Simulation summary

crystal, space group, system, theory, average nearest-neighbor distance [Å], vertical distance between the film's topmost and bottommost nuclei [Å], min. internuclear distance [Å]
MoWSi₄, "C2/m, no. 12", "(100) face, 7.9 Å slab", PBE, 2.547, 6.347, 2.537
AlWN₂, "P3m1, no. 156", "(11-20) face, 6.0 Å slab", PBE, 1.883, 4.655, 1.818
B2 cobalt monoaluminide, -, "(110) face, 5.9 Å slab", LDA, 2.388, 4.120, 2.352
Al₄Cu₅Ir, "C2/m, no. 12", "(010) face, 6.0 Å slab", PBEsol, 2.447, 4.339, 2.389
YSc₄N₅, "C2/m, no. 12", "(100) face, 18.8 Å slab", r²SCAN, 2.168, 17.25, 2.008
CuAuLi₄Sb₂, "R3m, no. 160", "(11-20) face, 4.5 Å slab", PBEsol, 2.592, 2.932, 2.517
Ni2GeSi, Pmc21, "(010) surface, 11.5 Å film", PBE, 2.305, 9.992, 2.229
AlAgCo, "I4mm, no. 107", "(100) face, 5.8 Å slab", PBE, 2.470, 4.449, 2.335